{"compound": "Y3Lu3WO12", "space_group": "R3", "method": "B3LYP", "remark": "doubtful: it includes the strain energy of another functional's geometry", "mixing enthalpy with respect to R-3 Y6WO12 and R-3 Lu6WO12 [meV per atom]": 1.054}